Calculations on monolayer SnS2 on a polar monolayer of α-In2Se3-type Ga2Se3 (1×1 on 1×1 cells, the polar layer strained to fit, as the polar layer's dipole switches from away from SnS2 to toward it) with r²SCAN+rVV10 (remark: not checked against measurements; rough, as the gap is nearly or fully closed) yield a shift of the electrostatic potential in the vacuum above relative to that in the vacuum below of 2.295 V.